DFT results

When CdNNi3(110) (space group No. 221) (top layer half a layer of Ni, then NiCdN) is calculated with r2SCAN, the surface energy is 1.8 J/m². We ran r2SCAN on the (31-1) surface of Y2Mo2C3 (space group C2/m) (ending in Mo over Y2C3) and found that its surface energy is 1.6 J/m². When Al7Au3Nd(0001) (space group No. 167) (top layer half a layer of Nd, then 3 Al) is calculated with r2SCAN, the surface energy is 1.6 J/m². We ran r2SCAN on Ir2LaTi2(001) (space group No. 139) (top layer half a layer of La, then Ir) and found that its surface energy is 1.6 J/m². We ran r2SCAN on a (110) slab of Z phase (CrNNb) (top layer CrNNb, then CrNNb) and found that its surface energy is 1.9 J/m². We ran r2SCAN on the (001) surface of SrVHTeO6 (space group P21/c) (ending in H over O (out of TeO), O, O, Te (out of TeO) and VO) and found that its surface energy is 0.4 J/m². When the (111) surface of FeTe2 (space group Pa-3) (ending in 3 Te over Te) is calculated with r2SCAN, the surface energy is 0.6 J/m². We ran r2SCAN on AsK3S11Ta2(010) (space group No. 9) (top layer half a layer of K, then S, half a layer of K and S) and found that its surface energy is 0.2 J/m². When C15 Co2Sc(110) (top layer half a layer of Co, then ScCo) is calculated with r2SCAN, the surface energy is 2.2 J/m². When the (001) surface of Ba2La2Se5 (space group Cmce) (ending in half a plane of Ba2Se over LaSe2) is calculated with r2SCAN+rVV10, the surface energy is 0.7 J/m². We ran r2SCAN on MoO6Sr3(10-1) (space group No. 14) (top layer O, then O, O and Sr) and found that its surface energy is 0.9 J/m². We ran r2SCAN on Ag2O7S2(010) (space group No. 2) (top layer O, then O) and found that its surface energy is 0.3 J/m². We ran r2SCAN on SiV2(101) (space group No. 62) (top layer Si, then V) and found that its surface energy is 2.4 J/m². We ran r2SCAN+rVV10 on F6SnZr(010) (space group No. 13) (top layer Sn, then 2 F) and found that its surface energy is 0.2 J/m². We ran r2SCAN+rVV10 on ordered MgTe0.5Se0.5(001) (space group No. 122) (top layer half a layer of Mg, then TeSe) and found that its surface energy is 0.7 J/m². When MgO4Ru(110) (space group No. 13) (top layer 2 O (out of 3 O), then O (out of 3 O) and O) is calculated with r2SCAN, the surface energy is 0.8 J/m². When Be2GeO7Y2(101) (space group No. 113) (top layer Y, then O) is calculated with r2SCAN, the surface energy is 1.7 J/m². We ran r2SCAN on the (010) surface of BaIrO2 (space group Cmcm) (ending in Ba over 2 O) and found that its surface energy is 0.7 J/m². When 1T-Se2V(01-13) (space group No. 164) (top layer Se, then V) is calculated with r2SCAN+rVV10, the surface energy is 0.4 J/m². When glaserite-type HoK3O8V2(0001) (top layer half a layer of K, then O) is calculated with r2SCAN, the surface energy is 0.4 J/m². We ran r2SCAN on monoclinic CaO5Si2(110) (top layer O, then CaSi) and found that its surface energy is 1.1 J/m². When CaCu5-type LaNi5(10-11) (top layer half a layer of Ni, then Ni and LaNi2) is calculated with r2SCAN, the surface energy is 1.9 J/m². When Ge2W(100) (space group No. 62) (top layer Ge, then Ge and 2 W) is calculated with r2SCAN, the surface energy is 1.9 J/m². We ran r2SCAN on B19 IrW(101) (top layer W, then Ir) and found that its surface energy is 3.5 J/m². When Fe3GeZr2(0001) (space group No. 194) (top layer half a layer of Ge, then Zr) is calculated with r2SCAN, the surface energy is 2.2 J/m². We ran r2SCAN+U on the (010) surface of Sr7Mn4O12 (space group P21/c) (ending in O over O, SrMn and O) and found that its surface energy is 1.8 J/m². We ran r2SCAN on IrPdPtRu(100) (space group No. 99) (top layer half a layer of RuPd, then IrPt) and found that its surface energy is 2.6 J/m². We ran r2SCAN+U on AlFeMgO4(100) (space group No. 91) (top layer half a layer of Fe, then 2 O) and found that its surface energy is 1.7 J/m². When the (01-12) surface of RbSbF6 (space group R-3) (ending in F over F) is calculated with r2SCAN, the surface energy is 0.1 J/m². We ran r2SCAN+U on Mn3O8P2(10-4) (space group No. 14) (top layer O, then O) and found that its surface energy is 0.6 J/m². We ran r2SCAN on the (100) surface of Ba3Ga4O9 (space group P-1) (ending in O over Ba, Ba, O and O) and found that its surface energy is 0.7 J/m². We ran r2SCAN on the (100) surface of IrSb2 (space group P21/c) (ending in Sb over Ir) and found that its surface energy is 1.1 J/m².